Simulation summary

- KPt7CuHgSi8 (space group P1): r2SCAN mean atomic volume 17.7 Å³ per atom